Calculated properties

r2SCAN+rVV10 gives NaAg2AuCl8 [P2/m, no. 10] an electric field gradient (EFG) V_zz at gold nuclei of -8.81 ×10²¹ V/m², an asymmetry parameter of the electric field gradient at Au of 0.28, a magnitude of e²qQ/h at the Au site of 117 MHz and a frequency of the uppermost Au NQR line of 59.0 MHz.
r²SCAN predicts that MgPt3Ga3 [R-3, no. 148] has an electric field gradient (EFG) V_zz at platinum nuclei of 14.3 ×10²¹ V/m² and an asymmetry parameter of the electric field gradient at Pt of 0.26.
r²SCAN gives Ti2AuZn3 [Fmmm, no. 69] an electric field gradient (EFG) V_zz at gold nuclei of 23.5 ×10²¹ V/m², an asymmetry parameter of the electric field gradient at Au of 0.03, a magnitude of e²qQ/h at the Au site of 311 MHz and a frequency of the uppermost Au NQR line of 156 MHz.
r²SCAN predicts that Ca2IrCu3Ga4 [P-4m2, no. 115] has an electric field gradient (EFG) V_zz at iridium nuclei of -4.96 ×10²¹ V/m² and an asymmetry parameter of the electric field gradient at Ir of 0.00.
r²SCAN gives Zr3Pd2PtGa3 [P-6, no. 174] an electric field gradient (EFG) V_zz at platinum nuclei of 8.61 ×10²¹ V/m² and an asymmetry parameter of the electric field gradient at Pt of 0.00.
r²SCAN gives Sc2FePtC [P4/mmm, no. 123] an electric field gradient (EFG) V_zz at platinum nuclei of 17.2 ×10²¹ V/m² and an asymmetry parameter of the electric field gradient at Pt of 0.00.
r2SCAN+rVV10 gives AuAsTe [Cm, no. 8] an electric field gradient (EFG) V_zz at gold nuclei of 23.9 ×10²¹ V/m², an asymmetry parameter of the electric field gradient at Au of 0.41, a magnitude of e²qQ/h at the Au site of 316 MHz and a frequency of the uppermost Au NQR line of 163 MHz.
r²SCAN predicts that Ti2Ni2RhIrAl2 [P-4m2] has an electric field gradient (EFG) V_zz at iridium nuclei of 0.66 ×10²¹ V/m², an asymmetry parameter of the electric field gradient at Ir of 0.79, a magnitude of e²qQ/h at the Ir site of 13.0 MHz and a frequency of the uppermost Ir NQR line of 7.16 MHz.
r²SCAN predicts that Ir2TaSi [Cmcm, no. 63] has an electric field gradient (EFG) V_zz at iridium nuclei of 9.85 ×10²¹ V/m², an asymmetry parameter of the electric field gradient at Ir of 0.28, a magnitude of e²qQ/h at the Ir site of 194 MHz, a frequency of the uppermost Ir NQR line of 98.4 MHz, an electric field gradient (EFG) V_zz at tantalum nuclei of -2.25 ×10²¹ V/m² and an asymmetry parameter of the electric field gradient at Ta of 0.77.
r²SCAN predicts that Zr3Pt2AuAl3 [P-62m, no. 189] has an electric field gradient (EFG) V_zz at platinum nuclei of 0.72 ×10²¹ V/m² and an asymmetry parameter of the electric field gradient at Pt of 0.00.
r²SCAN predicts that La2Pt3AuZn4 [P-4m2] has an electric field gradient (EFG) V_zz at gold nuclei of 12.2 ×10²¹ V/m² and an asymmetry parameter of the electric field gradient at Au of 0.00.
r2SCAN+rVV10 predicts that KHgSb [P63/mmc, no. 194] has an electric field gradient (EFG) V_zz at mercury nuclei of 44.6 ×10²¹ V/m² and an asymmetry parameter of the electric field gradient at Hg of 0.00.
r²SCAN gives La4MgIr [F-43m, no. 216] an electric field gradient (EFG) V_zz at iridium nuclei of 27.9 ×10²¹ V/m², an asymmetry parameter of the electric field gradient at Ir of 0.00, a magnitude of e²qQ/h at the Ir site of 551 MHz and a frequency of the uppermost Ir NQR line of 276 MHz.
r²SCAN gives Ti5NbPt2 [P-4m2, no. 115] an electric field gradient (EFG) V_zz at platinum nuclei of 3.02 ×10²¹ V/m² and an asymmetry parameter of the electric field gradient at Pt of 0.39.
r²SCAN predicts that Cs4RbAu2H [C2/m, no. 12] has an electric field gradient (EFG) V_zz at gold nuclei of -5.08 ×10²¹ V/m² and an asymmetry parameter of the electric field gradient at Au of 0.11.
r²SCAN predicts that La2Pt3Au4 [Fmmm, no. 69] has an electric field gradient (EFG) V_zz at gold nuclei of -22.4 ×10²¹ V/m² and an asymmetry parameter of the electric field gradient at Au of 0.82.
r²SCAN gives Y3AuGa3Ge2 [P-62m, no. 189] an electric field gradient (EFG) V_zz at gold nuclei of -8.31 ×10²¹ V/m², an asymmetry parameter of the electric field gradient at Au of 0.00, a magnitude of e²qQ/h at the Au site of 110 MHz and a frequency of the uppermost Au NQR line of 55.0 MHz.
r²SCAN predicts that Sr2Pd3AuSb4 [P-4m2, no. 115] has an electric field gradient (EFG) V_zz at gold nuclei of -3.45 ×10²¹ V/m² and an asymmetry parameter of the electric field gradient at Au of 0.00.
r²SCAN predicts that Ba2HgZnO2Se2 [P3m1, no. 156] has an electric field gradient (EFG) V_zz at mercury nuclei of -18.1 ×10²¹ V/m², an asymmetry parameter of the electric field gradient at Hg of 0.00, a magnitude of e²qQ/h at the Hg site of 169 MHz and a frequency of the uppermost Hg NQR line of 84.5 MHz.
r²SCAN predicts that Y2ScMg [Cmmm, no. 65] has an electric field gradient (EFG) V_zz at magnesium nuclei of -0.29 ×10²¹ V/m², an asymmetry parameter of the electric field gradient at Mg of 0.86, a magnitude of e²qQ/h at the Mg site of 1.41 MHz and a frequency of the uppermost Mg NQR line of 0.380 MHz.
r²SCAN predicts that Ni2PtAu [P4/mmm, no. 123] has an electric field gradient (EFG) V_zz at platinum nuclei of 3.43 ×10²¹ V/m² and an asymmetry parameter of the electric field gradient at Pt of 0.00.
r²SCAN gives NiIr2Pt [P4mm, no. 99] an electric field gradient (EFG) V_zz at platinum nuclei of 4.39 ×10²¹ V/m² and an asymmetry parameter of the electric field gradient at Pt of 0.00.
r²SCAN predicts that YPtGe2 [Immm, no. 71] has an electric field gradient (EFG) V_zz at platinum nuclei of 6.36 ×10²¹ V/m² and an asymmetry parameter of the electric field gradient at Pt of 0.93.
r²SCAN gives MnPt4Cu3 [I4/mmm, no. 139] an electric field gradient (EFG) V_zz at platinum nuclei of 7.97 ×10²¹ V/m² and an asymmetry parameter of the electric field gradient at Pt of 0.14.
r2SCAN+rVV10 predicts that C12H10Cl2HgN2 [P-1] has an electric field gradient (EFG) V_zz at mercury nuclei of -19.2 ×10²¹ V/m², an asymmetry parameter of the electric field gradient at Hg of 0.15, a magnitude of e²qQ/h at the Hg site of 180 MHz and a frequency of the uppermost Hg NQR line of 90.1 MHz.
r²SCAN predicts that Ti2CrPt [P4/mmm, no. 123] has an electric field gradient (EFG) V_zz at platinum nuclei of -25.4 ×10²¹ V/m² and an asymmetry parameter of the electric field gradient at Pt of 0.00.
r²SCAN predicts that Sc4PdAu2Zn [R-3m, no. 166] has an electric field gradient (EFG) V_zz at gold nuclei of 2.45 ×10²¹ V/m² and an asymmetry parameter of the electric field gradient at Au of 0.00.
r²SCAN predicts that Ba4In2P [I4/mmm, no. 139] has an electric field gradient (EFG) V_zz at barium nuclei of 8.77 ×10²¹ V/m², an asymmetry parameter of the electric field gradient at Ba of 0.01, a magnitude of e²qQ/h at the Ba site of 50.0 MHz, a frequency of the uppermost Ba NQR line of 25.0 MHz, an electric field gradient (EFG) V_zz at indium nuclei of -14.8 ×10²¹ V/m² and an asymmetry parameter of the electric field gradient at In of 0.00.
r²SCAN gives La2PtCu3Al4 [P-4m2, no. 115] an electric field gradient (EFG) V_zz at platinum nuclei of -7.24 ×10²¹ V/m² and an asymmetry parameter of the electric field gradient at Pt of 0.00.
r²SCAN gives Nb3PdAu [I4mm] an electric field gradient (EFG) V_zz at gold nuclei of -12.5 ×10²¹ V/m² and an asymmetry parameter of the electric field gradient at Au of 0.00.
r2SCAN+rVV10 predicts that K6AuI5 [C2/m, no. 12] has an electric field gradient (EFG) V_zz at gold nuclei of 0.127 ×10²¹ V/m², an asymmetry parameter of the electric field gradient at Au of 0.97, a magnitude of e²qQ/h at the Au site of 1.68 MHz and a frequency of the uppermost Au NQR line of 0.960 MHz.
r2SCAN+rVV10 gives Sr8NiAg2 [C2/m] an electric field gradient (EFG) V_zz at nickel nuclei of -1.44 ×10²¹ V/m², an asymmetry parameter of the electric field gradient at Ni of 0.23, a magnitude of e²qQ/h at the Ni site of 5.65 MHz, a frequency of the uppermost Ni NQR line of 2.85 MHz, an electric field gradient (EFG) V_zz at silver nuclei of 4.14 ×10²¹ V/m² and an asymmetry parameter of the electric field gradient at Ag of 0.40.